Q: What does DFT-PBEsol give for AlCuTi (I4mm)?
A: The mean ρ0 × λ over crystal directions is 12.44 10⁻¹⁶ Ω m², the in-plane ρ0 × λ (⊥ c) is 13.51 10⁻¹⁶ Ω m², the product of resistivity and electron mean free path along the c direction is 10.74 10⁻¹⁶ Ω m², the isotropic Poisson ratio (VRH) is 0.282, the polycrystalline longitudinal elastic wave velocity vl is 6.421 km s⁻¹ and the transverse elastic wave velocity in the polycrystal is 3.538 km s⁻¹.

Task: estimate the DFT (LDA) result for TaTiCN (P4/mmm) (remark: without LO-TO splitting).
Answer: maximum zone-center phonon frequency (no LO-TO splitting) 642 cm-1